{"formula": "WC", "sg": "Pm-3m", "case": "(111) surface", "xc": "r2SCAN", "E_surf [J/m²]": 0.60, "experiment": "WC (P-6m2): mean surface energy 2.8 J/m²"}
{"formula": "CuMnS2", "sg": "I-42d", "case": "(102) surface", "xc": "r2SCAN", "E_surf [J/m²]": 0.59}